Simulation summary

1. wurtzite MgSe (P63mc), +1.2% biaxial strain in the (11-20) plane: PET-OMat-S (machine-learned potential) isotropic average of the lattice thermal conductivity tensor at 300 K 18.90 W/mK, κ_L (⊥ c, 300 K) 17.90 W/mK, κ_L,c(300 K) 20.91 W/mK, mean phonon thermal conductivity κ_ph at 300 K, excluding phonon-isotope scattering 20.39 W/mK
2. CuGa2AsSe2 (I-4m2): r²SCAN ΔH_f -0.5 eV/atom